| Compound | Space group | System | Functional | Remark | Hole mass (harmonic mean over directions) [m_e] |
|---|---|---|---|---|---|
| monoclinic HfO2 | P21/c | - | PW91 | - | 2.463 |
| Hf₃Si₃N₈ | P31c | on the lattice of Ge3Si3N8 | PBEsol | - | 1.825 |
| KBr | Fm-3m | on the lattice of KCl | r2SCAN | - | 1.146 |
| ScInYGaN₄ | P2/m | -1.6% uniaxial strain along [100] | PBEsol | doubtful: the gap is so narrow that the bands may be inverted | 0.521 |